Calculated properties

## BaCo₂Ge in P6₃/mmc, No. 194, pressurized to 1.5 GPa
LDA results
remark: doubtful
volume per atom: 19.0 Å³/atom

## tin(IV) sulfide, two-dimensional structure, strained +2.4% along both in-plane axes
GLLB-SC results
conduction-band effective mass: 0.42 mₑ

## W₃VCrN₅ in R3m, No. 160, same cell size and shape as Nb₃VCrN₅
HSE06 results
average DOS within approximately ±0.2 eV of the Fermi level: 0.403 states/eV per atom

## Pb2GeTe3 in Immm
SOGGA results
volume per atom: 30.2 Å³/atom